Computed values

At the RPBE//rev-vdW-DF2 level, WI2 (space group Cmce) (remark: not checked against measurements) shows a harmonic free energy of formation at 200 °C (from solid W and I2 gas at 1 bar) of 0.083 eV/atom, a harmonic free energy of formation at 300 °C (from solid W and I2 gas at 1 bar) of 0.137 eV/atom and a harmonic free energy of formation at 400 °C (from solid W and I2 gas at 1 bar) of 0.190 eV/atom.